We ran optB88-vdW on ZrNbCN [P4mm, tetragonal] (P4mm order with 33% unlike pairs) (remark: doubtful: it includes the strain energy of another functional's geometry) and found that its energy relative to the P4mm order with 17% unlike pairs is -10.38 meV/atom.